LiSnAs [R-3m] was studied in r2SCAN+rVV10, where its volume equals 21.9 Å³ per atom.

Within GAM, In2B2PSb3 [No. 160] is found to have a volume of 24.6 Å³ per atom.

Within DFT (PBEsol), Tl3H2F [No. 139] is found to have a volume of 21.0 Å³ per atom.

Within MACE-MPA-0 (machine-learned potential), CdZn4Se4Te [No. 8] is found to have a volume of 26.1 Å³ per atom.

TiPdNiAl [No. 216] was studied in DFT (PBEsol), where its volume equals 13.6 Å³ per atom.

Sc2HfO [Cmmm] was studied in SevenNet-0 (machine-learned potential), where its volume equals 17.7 Å³ per atom.

Within r2SCAN+D3(BJ), SnPtS2Se2 [No. 12] (-1.6% axial strain in the [001] direction) is found to have a volume of 23.1 Å³ per atom.

Within DFT-LDA, In2Ga2As3Sb [P3m1] is found to have a volume of 26.3 Å³ per atom.